DFT results

## SnSiO4 (Cmmm), (010) surface, 6.4 Å film
DFT (PBE) results
remark: doubtful: it includes the strain energy of another functional's geometry
surface energy γ: 0.85 J/m2

## (10-10)-oriented Li5Mg surface (#189), 4.6 Å film
RPBE results
remark: doubtful: it includes the strain energy of another functional's geometry
surface energy γ: 0.52 J/m2

## InAs (Pa-3), (001) surface, 3.7 Å film
DFT (PBE) results
remark: doubtful: it includes the strain energy of another functional's geometry
surface energy γ: 0.22 J/m2
experiment: InAs (F-43m): surface energy 0.43 J/m² (single crystal, (110) face, indentation)

## (100)-oriented FeNiB2 surface (#31), 4.6 Å film
DFT-LDA results
remark: doubtful: it includes the strain energy of another functional's geometry
surface energy γ: 3.70 J/m2

## (11-20)-oriented TaNbC2 surface (#187), 5.5 Å film
DFT (PBEsol) results
surface energy γ: 2.30 J/m2

## CdHgS2 (R3m), (11-20) surface, 6.2 Å film
PET-OMat-S (machine-learned potential) results
surface energy γ: 0.29 J/m2

## (110)-oriented PtNiSi2 surface (#99), 6.9 Å film
vdW-DF2 results
remark: doubtful: it includes the strain energy of another functional's geometry
surface energy γ: 0.34 J/m2

## Cd3ZnS2Se2 (R3m), (11-20) surface, 4.1 Å film
PET-OMat-S (machine-learned potential) results
surface energy γ: 0.20 J/m2

## GaAl3N4 (R-3m), (11-20) surface, 7.3 Å film
SevenNet-0 (machine-learned potential) results
surface energy γ: 2.82 J/m2

## (100)-oriented Fe2Ni3 surface (#12), 3.6 Å film
EAM (force field) results
surface energy γ: 1.76 J/m2

## (010)-oriented PtNiGeSi surface (#11), 7.1 Å film
PET-OMat-S (machine-learned potential) results
surface energy γ: 1.31 J/m2

## tetragonal zircon BiVO4 (I41/amd), (110) surface, 5.2 Å film
DFT (PBEsol) results
surface energy γ: 0.46 J/m2

## (010)-oriented HfPtSi surface (#62), 7.8 Å film
revTPSS results
remark: doubtful: it includes the strain energy of another functional's geometry
surface energy γ: 2.65 J/m2

## ScB2N3 (C2/m), (100) surface, 10.9 Å film
DFT (PBE) results
surface energy γ: 0.25 J/m2

## β-Sn (I41/amd), (100) surface, 8.7 Å film
DFT (PBEsol) results
surface energy γ: 0.53 J/m2
experiment: Sn (I41/amd): mean surface energy 0.68 J/m² (at the melting point)

## (10-10)-oriented TiMoN2 surface (#164), 9.8 Å film
SevenNet-0 (machine-learned potential) results
surface energy γ: 1.11 J/m2

## (11-20)-oriented Sr2N surface (#166), 9.5 Å film
MACE-MPA-0 (machine-learned potential) results
surface energy γ: 0.59 J/m2

## (001)-oriented Ta surface (#229), 13.3 Å film
DFT (PBEsol) results
remark: doubtful: it includes the strain energy of another functional's geometry
surface energy γ: 2.73 J/m2
experiment: Ta (bcc, Im-3m): mean surface energy 2.9 J/m² (best value, extrapolated to 0 K)

## Ga2AlAsSb2 (Imm2), (010) surface, 8.5 Å film
revPBE results
surface energy γ: 0.44 J/m2

## CrPtTe2 (P-3m1), (11-20) surface, 6.2 Å film
WC results
remark: doubtful: it includes the strain energy of another functional's geometry
surface energy γ: 0.63 J/m2

## (10-10)-oriented AgCu2 surface (#164), 4.7 Å film
DFT-LDA results
remark: doubtful: it includes the strain energy of another functional's geometry
surface energy γ: 1.57 J/m2

## (11-20)-oriented InAlCTe surface (#160), 7.2 Å film
DFT (PBEsol) results
surface energy γ: 0.43 J/m2

## LaMn2Si2 (I4/mmm), (101) surface, 11.1 Å film
PET-OMat-S (machine-learned potential) results
surface energy γ: 1.61 J/m2

## CuAlTe2 (R-3m), (11-20) surface, 4.0 Å film
DFT (PBEsol) results
surface energy γ: 0.22 J/m2

## PdSe2 (Pa-3), (100) surface, 15.8 Å film
PW91 results
remark: doubtful: it includes the strain energy of another functional's geometry
surface energy γ: 0.10 J/m2

## (010)-oriented HfZrO4 surface (#59), 7.2 Å film
DFT (PBE) results
remark: doubtful: it includes the strain energy of another functional's geometry
surface energy γ: 1.02 J/m2

## (010)-oriented CsBaI3 surface (#62), 5.2 Å film
DFT (PBEsol) results
surface energy γ: 0.14 J/m2

## (11-20)-oriented CSi7 surface (#156), 3.6 Å film
DFT (PBEsol) results
surface energy γ: 0.81 J/m2

## Cd3SeTe2 (Imm2), (010) surface, 20.6 Å film
DFT (PBEsol) results
remark: doubtful: it includes the strain energy of another functional's geometry
surface energy γ: 0.27 J/m2

## (001)-oriented WCu surface (#67), 8.0 Å film
DFT (PBEsol) results
remark: doubtful: it includes the strain energy of another functional's geometry
surface energy γ: 3.82 J/m2

## (100)-oriented FeB-type TiSi surface, 9.7 Å film
DFT (PBEsol) results
surface energy γ: 2.59 J/m2

## (11-20)-oriented Ga2AlAs2Sb surface (#156), 6.3 Å film
PBE+D3(BJ) results
remark: doubtful: it includes the strain energy of another functional's geometry
surface energy γ: 0.78 J/m2